We ran PET-MAD-S 1.6 (machine-learned potential) on BiCaTl [F-43m] and found that its volume is 35 Å³/atom.